First-principles data

Calculations on one H2O molecule on free-standing pristine monolayer InSe with r²SCAN+rVV10 (remark: r2SCAN+rVV10 missed its lab check on the few such cases measured; bonds of the sheet break open; an electronic state is unsure) yield a ΔE‡ (in-pore well → highest point of the path through) of 0.77 eV.